| Formula | Space group | Case | Functional | Result |
|---|---|---|---|---|
| HgCa2H6 | I4/mmm | - | AM05 | calculated band gap 0.00 eV |
| Ba3Au2 | R-3 | at 2 GPa | PET-OMat-S (machine-learned potential) | volume 36.4 Å³ per atom |